TaTi3C4 (Pm-3m) by DFT (PBEsol) => electronic density of states near the Fermi level (within about 0.4 eV) 0.238 states/eV per atom, Hill shear modulus 209.4 GPa, Hill-averaged Young's modulus 506.1 GPa, max. Γ phonon freq. (computed cell) 657.1 1/cm, TaC–TiC mixing energy (Fm-3m endmembers as reference) -55.92 meV/atom, Poisson's ratio (Hill) 0.208
B2 OsAl by rSCAN => electronic density of states near the Fermi level (within about 0.4 eV) 0.623 states/eV per atom
tetragonal ordered Hf0.5Zr0.5C (P4/mmm, No. 123), 1:1 superlattice by DFT (r2SCAN) => electronic density of states near the Fermi level (within about 0.4 eV) 0.134 states/eV per atom, isotropically averaged Drude plasma energy 3.289 eV, basal-plane Drude plasma energy ħω_p 3.253 eV, intraband plasma frequency ωp (E ∥ c) 3.360 eV, ⟨ρλ⟩ (orientational average) 31.75 10⁻¹⁶ Ω m², ρλ perpendicular to the c-axis 33.05 10⁻¹⁶ Ω m²
tetragonal ZrNbC2 (P4/mmm, No. 123), 1:1 superlattice by DFT (PBEsol) => electronic density of states near the Fermi level (within about 0.4 eV) 0.307 states/eV per atom, isotropically averaged Drude plasma energy 5.919 eV, basal-plane Drude plasma energy ħω_p 5.750 eV, intraband plasma frequency ωp (E ∥ c) 6.243 eV, ⟨ρλ⟩ (orientational average) 10.13 10⁻¹⁶ Ω m², ρλ perpendicular to the c-axis 10.61 10⁻¹⁶ Ω m²
HfTaC2 (P4/mmm) by DFT (r2SCAN) => electronic density of states near the Fermi level (within about 0.4 eV) 0.238 states/eV per atom
fcc Cu by DFT (PBE) => electronic density of states near the Fermi level (within about 0.4 eV) 0.336 states/eV per atom, Hill shear modulus 49.86 GPa, Hill-averaged Young's modulus 133.5 GPa, C11 172.9 GPa, C12 120.9 GPa, C44 76.96 GPa; vs experiment: shear modulus 48.3 GPa (fcc), Young's modulus 130 GPa (soft), C11 170.2 GPa (single crystal), C12 121.4 GPa (cubic, single crystal, 298 K), C44 75.8 GPa (fcc)
CsCl-type ScAu by rSCAN => electronic density of states near the Fermi level (within about 0.4 eV) 0.728 states/eV per atom
tetragonal ordered Hf0.5Zr0.5N (P4/mmm, No. 123) by LAK => electronic density of states near the Fermi level (within about 0.4 eV) 0.297 states/eV per atom